Compound, Symmetry, System, Theory, Remark, Result, experiment
tetragonal zircon BiVO4, I41/amd, -, DFT-r2SCAN, -, lattice thermal conductivity in its best direction at 300 K by the Boltzmann equation in r2SCAN 2.50 W/(m K), -
ZrVO4, I41/a, -, r2SCAN+U, -, volume 10.7 Å³/atom, -
MgZn2Se3, Cmc21, -, DFT-r2SCAN, -, density 4.53 g/cm³; energy above competing phases 12 meV/atom; cohesive energy 3.09 eV/atom, -
BeZnSi2As4, I-4, -, DFT-r2SCAN, -, volume 20.2 Å³/atom, -
HfSeS, P3m1, -, r2SCAN+rVV10, -, shear modulus 26 GPa; Young's modulus 63 GPa, -
ZrW2O8, P213, -, r2SCANh, -, "electronic permittivity 3.25; lowest optical vibration at Γ 40 cm⁻¹; highest vibration at Γ, with the longitudinal shift 1055 cm⁻¹", -
manganous ferrite, Imma, -, r2SCAN+U, -, density 4.99 g/cm³; energy above competing phases 30 meV/atom, "MnFe2O4 (spinel, Fd-3m): density = 4.87 g/cm³ (X-ray density)"
Cu3TaTeSe2S, Cm, -, DFT-HSE06, -, computed least direct gap 2.75 eV; computed band gap with spin-orbit coupling 2.07 eV, -
alpha-WB, I41/amd, (105) surface, DFT-r2SCAN, -, surface energy 2.89 J/m2, -
CaCu2O2, Pnma, -, DFT-HSE06, -, computed least direct gap 2.95 eV, -
La3Co2Sn7, Cmmm, -, r2SCAN+rVV10, -, net magnetic moment 0.11 μB/atom, -
Ga7BN8, Cm, -, DFT-r2SCAN, without LO-TO splitting, highest zone-center phonon frequency 770 cm-1, -